{"compound": "tetragonal GaPd₆Cr", "space_group": "P4/mmm, No. 123", "system": "Co(Pd) defect (next to 4 Cr and 8 Pd), site fraction 1/24", "method": "HSE06 hybrid DFT", "density of states within about 0.4 eV of the Fermi energy [states/eV per atom]": 0.460}
{"compound": "tetragonal GaZnMg₄", "space_group": "P4/mmm, No. 123", "method": "PET-OMat-S (machine-learned potential)", "modulus of rigidity (Hill average) [GPa]": 16.67, "Hill-averaged Young's modulus [GPa]": 44.00, "single-crystal elastic constant C11 [GPa]": 58.23, "single-crystal elastic constant C12 [GPa]": 32.60, "single-crystal elastic constant C13 [GPa]": 34.07, "single-crystal elastic constant C33 [GPa]": 49.22}